cation-ordered rock-salt trilithium niobate, Ti dopant on a Nb site
functional: r2SCAN with HSE06 band edges
remark: further charges may be stable
(+2/+1) defect level above the top of the valence band: 0.85 eV
(+2/+1) defect level below the bottom of the conduction band: 4.66 eV
(+1/-1) defect level above the top of the valence band: 1.20 eV
(+1/-1) defect level below the bottom of the conduction band: 4.31 eV

Ba$_{3}$CaSi$_{2}$(010) surface [Ibam], outermost layer Ba, subsurface Si
functional: DFT-r2SCAN
calculated surface electronic gap: 0.15 eV

columbite calcium metaniobate, Ca–Nb antisite pair, charge: 0
functional: DFT-r2SCAN
total energy change on exchanging the positions of two nearby atoms: 2.40 eV

Zr$_{4}$CuP(101) surface [P4/mcc], outermost layer 2 Zr, subsurface CuP
functional: DFT-r2SCAN
specific surface energy: 1.8 J m⁻²

AlTi3N2 [P63/mmc], (0001) surface, ending in Al over Ti
functional: DFT-r2SCAN
work function: 4.1 eV

Bi$_{10}$O$_{12}$(SeO$_{4}$)$_{3}$(100) surface [C2], outermost layer O, subsurface Bi, from the bulk band edges
functional: DFT-r2SCAN
ionization potential: 6.7 eV

MgMnGe(101) surface [P4/nmm], outermost layer Mg, subsurface Mn
functional: DFT-r2SCAN
specific surface energy: 1.1 J m⁻²

TiO2 [I41/amd], Pt migration by the interstitial mechanism, anatase, charge +2
functional: DFT-r2SCAN
barrier to long-range migration in three dimensions: 1.69 eV